First-principles data

## rhombohedral LaMn2Si (R3m)
r2SCAN meta-GGA results
ρλ product along the least favorable axis: 158 ×10⁻¹⁶ Ω m²

## Ti4Mo3Pt (Pmmm)
r2SCAN meta-GGA results
unscreened Drude plasma frequency ħω_p: 5.68 eV
minimum unscreened plasma energy over polarizations: 4.68 eV
lowest plasmon excitation energy: 10.97 eV
negative of the ratio of the real to the imaginary part of the permittivity at 633 nm: 0.17
solar absorptance αs (opaque): 35 %
visible light transmittance of a 10 nm film: 21 %

## triclinic V2O3F3 (P1)
r2SCAN+U results
me* (3° from [101]): 2.4 m_e
me* (21° from [01−1]): 3.0 m_e
me* (23° from [1−10]): 3.4 m_e

## orthorhombic ordered Ba0.5Sr0.5Pd5 (Pmmm)
r2SCAN meta-GGA results
real part of the dielectric function at 633 nm: -8.1
imaginary dielectric function ε2(633 nm): 17